Calculated properties

Within HSE06, substitutional Sn on the Bi site (SnBi) (next to 2 S and 4 Te) in a sheet of Bi2Sb4S4Te5 (sublattice concentration 1/4) (remark: doubtful) is found to have a net spin magnetic moment per cell of 1 Bohr magnetons.

Within HSE06, orthorhombic MnNi5 (100) (Cmmm, no. 65) (7.0 Å thick film) is found to have an electronic density of states near the Fermi level (within about 0.2 eV) of 0.200 states/eV per atom and a maximum spin magnetic moment on a single atom of 4.283 Bohr magnetons.

orthorhombic Mn2Fe2CoPd2Ni (Fmmm, no. 69) was studied in MACE-MPA-0 (machine-learned potential), where its volume equals 13.1 Å³ per atom.

tetragonal MnPtNi2 (P4/mmm, no. 123) was studied in PBEsol+DMFT, where its maximum long-time d-shell magnetic moment in the paramagnetic phase equals 3.683 Bohr magnetons and its largest instantaneous d-shell magnetic moment equals 3.824 Bohr magnetons.

Within PBEsol, a neutral Ni antisite on the Te site (NiTe) in rhombohedral CuNi2TeO6 (R3, no. 146) (40-atom supercell, elemental reference states) is found to have a formation energy of 0.98 eV.

Within r2SCAN, Li substituting for Mg in Ca3MgO4 (Pmmm) (1 in 4) (remark: doubtful: the moment doesn't fit the electron count, so bands are partly filled on this k-mesh) is found to have a net spin magnetic moment per cell of 0.776 Bohr magnetons and a maximum spin magnetic moment on a single atom of 0.072 Bohr magnetons.

orthorhombic W2B3 (100) (Imm2, no. 44) (12.1 Å thick film) was studied in r2SCAN, where its mean nearest-neighbor separation equals 1.943 Å, its geometric slab thickness excluding atomic radii equals 10.70 Å and its minimum interatomic distance equals 1.665 Å.

The (11-20) surface of MoRuIrO6 (P3m1) (6.9 Å film) was studied in r2SCAN+rVV10 (remark: doubtful), where its work function φ equals 4.96 eV.

hexagonal PdCu3Ga3 (P63/m, no. 176) was studied in PET-OMAD-S (machine-learned potential), where its softest optical mode frequency at q = 0 (negative if unstable) equals 51.52 1/cm.

Substitutional Zn on the Co site (ZnCo) (next to 11 Co and 1 Ga) in tetragonal Co8Ga (I4/mmm, no. 139) (12.5% Zn doping) was studied in PBEsol, where its electronic density of states near the Fermi level (within about 0.4 eV) equals 1.088 states/eV per atom, its spin polarization near the Fermi level equals -57.65 %, its net spin magnetic moment per cell equals 9.787 Bohr magnetons and its maximum spin magnetic moment on a single atom equals 1.486 Bohr magnetons.

Within r2SCAN, a neutral Si antisite on the Pd site (SiPd) in orthorhombic Hf3PdNiSi3 (Amm2, no. 38) (48-atom supercell, elemental reference states) is found to have a formation energy of 1.38 eV.

monoclinic LaPtGeSi (010) (P21/m, no. 11) (13.0 Å thick film) was studied in r2SCAN+D3(BJ)-ATM+SOC, where its electronic density of states near the Fermi level (within about 0.2 eV) equals 0.417 states/eV per atom.

tetragonal Rb2NiBr4Cl2 (101) (I4/mmm, no. 139) (11.6 Å thick film) was studied in PBEsol, where its surface formation energy equals 0.09 J/m^2.

Within r2SCAN, tetragonal Co3Cu4 (I4mm, no. 107) is found to have a volume of 11.3 Å³ per atom.

Within LDA, orthorhombic PtSnTe (100) (Pca21, no. 29) (13.0 Å thick film) is found to have an electronic density of states near the Fermi level (within about 0.2 eV) of 0.408 states/eV per atom.

Within PBEsol, a neutral Mg antisite on the Pt site (MgPt) (next to 4 Al and 8 Pt) in tetragonal MgPt6Al (P4/mmm, no. 123) (32 atoms per supercell) is found to have an electronic density of states near the Fermi level (within about 0.4 eV) of 0.624 states/eV per atom.

cubic V3Te (Pm-3n, no. 223) was studied in HSE06, where its electronic density of states near the Fermi level (within about 0.4 eV) equals 0.432 states/eV per atom.

tetragonal Co4NiAl5 (110) (P4/mmm, no. 123) (4.0 Å thick film) was studied in r2SCAN, where its electronic density of states near the Fermi level (within about 0.2 eV) equals 0.920 states/eV per atom.

Substitutional Hf on the Y site (HfY) in tetragonal CaYIn6 (P4/mmm, no. 123) (sublattice concentration 1/4) was studied in PBEsol, where its substitution energy equals 1.45 eV.

Within r2SCAN+SOC, rhombohedral Pt4Ag (R-3m, no. 166) is found to have an electronic density of states near the Fermi level (within about 0.4 eV) of 1.068 states/eV per atom.

Ni7Cu5 (Pmm2) was studied in r2SCAN, where its electronic density of states near the Fermi level (within about 0.4 eV) equals 0.887 states/eV per atom, its spin polarization near the Fermi level equals -60.96 % and its maximum spin magnetic moment on a single atom equals 0.665 Bohr magnetons.

Within HSEsol, a (100) film of CsRbCaCl4 (about 8 Å thick, with Cd for the outermost Ca) is found to have a VBM depth below vacuum of 6.80 eV.

The (100) surface of Na2AgCl3 (Immm) (7.9 Å film) was studied in mBEEF, where its electron affinity (EA) equals 3.17 eV.

monoclinic MgY2Te4 (001) (C2/m, no. 12) (13.1 Å thick film) was studied in BEEF-vdW (remark: doubtful: it includes the strain energy of another functional's geometry), where its surface formation energy equals 0.99 J/m^2.